Computed values

Calculations on Bi substituting for Si (site 2 of 4) in Ti2PtNiSi4 (space group Pm) (12.5% Bi) with PBE yield a density of states within about 0.4 eV of the Fermi level of 0.635 states/eV per atom.
Calculations on Sn4SiGe3 (space group P3m1, no. 156) (+3% biaxial strain in the (0001) plane, indexed on the ordered cell) with r2SCAN yield a density of states within about 0.4 eV of the Fermi level of 0.105 states/eV per atom.
Calculations on Al_{Sn} in tin germanide SnGe3 (space group P63mc, no. 186) (dopant: Al, 12.5%) with optB88-vdW yield a density of states within about 0.4 eV of the Fermi level of 0.129 states/eV per atom.
With PBE, we obtain for O_{N} in TiTaCN (space group R3m, no. 160) (1/7 substitution) a density of states within about 0.4 eV of the Fermi level of 0.336 states/eV per atom.
Calculations on S_{i} (q = 0) in titanium molybdenum sulfide TiMo3S8 (space group P-6m2, no. 187) (36-atom supercell) with PBE+D3(BJ) yield a density of states within about 0.4 eV of the Fermi level of 0.168 states/eV per atom.
Calculations on the ruthenium nickel germanide RuNiGe4 (space group R-3m, no. 166) with PBE yield a density of states within about 0.4 eV of the Fermi level of 0.492 states/eV per atom.
With PBE, we obtain for the tantalum tungsten nitride Ta3WN4 (space group P-6m2, no. 187) a density of states within about 0.4 eV of the Fermi level of 0.258 states/eV per atom.
With PBE, we obtain for V_{N} (q = 0) (site 3 of 3) in hafnium zirconium titanium nitride HfZrTiN3 (space group Imm2, no. 44) (30-atom supercell) a density of states within about 0.4 eV of the Fermi level of 0.385 states/eV per atom.